DFT results

LaFeSi2 (space group P-1) by DFT (r2SCAN) → shortest Fe–Si distance 2.35 Å, shortest La–Si distance 3.06 Å
monoclinic Cs2Mo5O16 (space group No. 15) by DFT (r2SCAN) → shortest Mo–O distance 1.70 Å, shortest Cs–O distance 3.03 Å
monoclinic LiPu(HF2)2F2 (space group No. 14) by DFT (r2SCAN) → shortest H–F distance 1.11 Å, shortest Li–F distance 1.93 Å, shortest Pu–F distance 2.29 Å
tetragonal YAgAs2 (space group No. 139) by DFT (r2SCAN) → shortest Ag–As distance 2.77 Å, nearest-neighbour As–As distance 2.79 Å, shortest Y–As distance 2.95 Å